First-principles data

the reaction SiH3N(C(CH3)(NCH(CH3)2))(CH(CH3)2)* → iPr-amd* + SiH3* on Cu(111), iPr-amd: N,N'-diisopropylacetamidinate by harmonic transition-state theory on rev-vdW-DF2 (remark: this method missed its lab check on barriers; a lower, chelated state may have been missed) -> log10(k1/s⁻¹), forward step, T = 200 °C 7.5, log10(k1/s⁻¹), forward step, T = 300 °C 8.4, log10(k1/s⁻¹), forward step, T = 400 °C 9.0
F-Si(100) surface (2×1, 1 F on each dimer atom), etch step (*Si)2(*SiF)SiF + NF3(g) → (*Si)(*SiF)SiF2 + *Si(NF2) (NF3 breaking the Si-Si back bond), 1.18 nm² cell by rev-vdW-DF2//r²SCAN+rVV10 (remark: not checked against measurements; other bonds change too) -> relative energy of the product (separated reactants = 0) -1.74 eV
WS₂ (P6₃/mmc), 2H polytype, in tension along [0001], other stresses relaxed by r²SCAN+rVV10 -> bond distance r_W–S (bond with the largest elongation, ε_tensile = 0%) 2.406 Å, bond distance r_W–S (bond with the largest elongation, ε_tensile = 1%) 2.407 Å, bond distance r_W–S (bond with the largest elongation, ε_tensile = 2.5%) 2.407 Å, bond distance r_W–S (bond with the largest elongation, ε_tensile = 5%) 2.407 Å, bond distance r_W–S (bond with the largest elongation, ε_tensile = 7.5%) 2.408 Å, bond distance r_W–S (bond with the largest elongation, ε_tensile = 8.8%) 2.408 Å
SiH₃Cl* dissociation to SiH₃* + Cl* on the (101̄2) face of Si-terminated TaSi₂ carrying 7.9 CH₃O per nm², 1.53 nm² cell by harmonic transition-state theory on r²SCAN+rVV10//rev-vdW-DF2 (remark: the same calculation in rev-vdW-DF2 missed its lab check on clean surfaces' barriers; the surface itself rearranges; an adsorbed state may be short-lived; it may split as it lands; the layer has a lower arrangement that the search missed; the search may have missed a lower arrangement of the layer; may include a further rebuilding of the surface; no saddle, and the path may rise further) -> log10(k1/s⁻¹), forward step, T = 200 °C 7.4, log10(k1/s⁻¹), forward step, T = 300 °C 8.4, log10(k1/s⁻¹), forward step, T = 400 °C 9.0
amorphous phase of GeSe₂, reaction Ge-Se + H2O → Ge-OH + H-Se of one molecule with one Ge-Se bond, at one 2.34 Å bond picked for a low transition state, with the attacked Ge bonded to 4 Se, and the leaving Se to 2 Ge at an angle of 103° to the bond by r²SCAN+rVV10 (remark: a learned potential made the glass; the highest of 2 saddles; rough, as the saddle's unstable mode wasn't resolved) -> ZPE correction to the barrier measured from the separated reactants (free gas and empty glass) 0.04 eV
ethylenediamine-assisted hydrolysis of the Si–O bond in Si(OSiH₃)₃-OH (SiO₂ cluster model) in aqueous solution, 3 further explicit waters, etchant at 1 mol/L, associative path by ωB97M-V/SMD//B3LYP-D4 (remark: this method missed its lab check) -> maximum Gibbs energy rise from the reactants or any minimum to a later transition state at 25 °C 52.1 kJ mol⁻¹, log10 of the pseudo-first-order Eyring rate constant per bond in s⁻¹ at 25 °C and 1 mol/L etchant 3.7, log_10 of the second-order transition-state theory rate constant per bond in M⁻¹ s⁻¹ (25 °C, dilute limit) 4.8
gaseous (SiMe2OMe)2O, name: 1,3-dimethoxytetramethyldisiloxane by binary-encounter-Bethe (BEB) theory on G0W0 levels//ωB97X-D3(BJ) (remark: this method missed its lab check) -> peak electron-impact TICS 29.8 Å²
hydroxylated α-Al2O3(0001), with 15.3 bridging OH per nm², band of the Al-O stretch of OH bonded to two Al (one mode per cell) at the reacting site after the step O-SiMe3* + AlMe3 → O-AlMe2* + SiMe4 (earlier: SiMe3(NMe2) binds at O-H and loses NMe2 as HNMe2), 1.4 nm² cell by PBEsol (remark: the product may have lower forms) -> bond length averaged over the stretching bonds 1.820 Å
amorphous mixed oxide of indium, gallium and zinc in the atomic proportions 1:3:6, O atom (bonded to 1 In, 2 Ga and 1 Zn; 2.58 Å from the defect) at an O vacancy (charge 0; the missing O was bonded to 1 Ga and 3 Zn; nearest metals Zn at 1.7 Å, Zn at 1.7 Å, Zn at 1.9 Å, Ga at 2.1 Å and Ga at 3.3 Å) by r2SCAN (remark: not checked against measurements; a learned potential made the glass; with the core hole its sign may differ) -> initial-state O 1s binding energy relative to the average for oxygen in the defect-free film -0.08 eV, initial-state O 1s core-level binding energy shift relative to the same atom in the defect-free structure -0.06 eV
amorphous mixed oxide of indium, gallium and zinc in the atomic proportions 3:1:1, H atom (neighbours In at 1.93 Å (which has 5 O), In at 1.99 Å (5 O); nearest O at 2.63 and 2.69 Å) at an O vacancy holding two H (charge +2; as one H on metal and a hydroxyl; the missing O was bonded to 3 In and 1 Zn; nearest metals In at 2.1 Å, In at 2.2 Å, Zn at 2.7 Å, In at 2.7 Å and Zn at 2.9 Å) by HSE06 on r²SCAN geometries (remark: such values missed their lab check, which had only other elements; a learned potential made the glass; the sign means little, as η is near 1) -> C_Q(²H) 0.031 MHz, electric field gradient asymmetry parameter 0.90
Zr (P6₃/mmc), beryllium hopping between interstitial positions by RPBE on r²SCAN geometries (remark: the same calculation in r2SCAN missed its lab check) -> highest transition-state energy, with the substitutional dopant as the zero of energy 1.28 eV
aqueous H₂O₂/F⁻ oxidation of the Si-Ge bond in a SiH₂(OH)-GeH₃ cluster representing SiGe, 3 further explicit waters, etchant at 1 mol/L, its parts already together, multistep oxidation by ωB97M-V/C-PCM//B3LYP-D4 (remark: this method missed its lab check; ωB97M-V's barriers for Ge and SiGe are far above those from measured etch rates) -> maximum Gibbs energy rise from the reactants or any minimum to a later transition state at 25 °C 59.6 kJ mol⁻¹, decadic logarithm of the Eyring–Polanyi rate per bond in s⁻¹ at 25 °C with the pre-formed etchant complex at 1 mol dm⁻³ 2.4
reaction Sc(cyclo[CCHCHCHCH])(Me-amd)(Cp)* → Sc(Me-amd)(Cp)* + cyclo[CCHCHCHCH]* on Sc/Si-terminated ScSi(010) (axes c < a < b), Me-amd: N,N'-dimethylacetamidinate by r²SCAN+rVV10//rev-vdW-DF2 (remark: this method puts whole depositions too far uphill; an adsorbate's ring lies on the surface, and has nearly left its metal) -> ΔrE for separately adsorbed species 0.05 eV
amorphous phase of TeO₂, reaction Te-O + HF → Te-F + H-O of one molecule with one Te-O bond, at one 2.13 Å bond picked as typical, with the attacked Te bonded to 4 O, and the leaving O to 2 Te at an angle of 132° to the bond by r²SCAN+rVV10 (remark: a learned potential made the glass; the molecule splits at another bond first; the attacked bond doesn't fully break) -> computed HOMO–LUMO gap of the product cell at Γ 2.95 eV
w-AlN, zinc on the aluminum site complexed with sulfur on the nitrogen site, charge +1, spin 1/2, about Cs symmetry, nucleus: N with 4 Al at 1.89 to 1.90 Å, 2.91 Å from the atom with the most spin, mean of 2 alike by r²SCAN on HSE06 geometries -> CQ(¹⁴N) 0.31 MHz, Voronoi spin population of the atom 0.054 electrons
amorphous In-Ga-Zn oxide (In:Ga:Zn = 3:2:1), O atom (bonded to 1 In and 2 Ga at 1.81 to 2.27 Å), defect-free, quenched sample 6 by LAK on r²SCAN geometries (remark: such values missed their lab check; a learned potential made the glass) -> ¹⁷O C_Q 4.29 MHz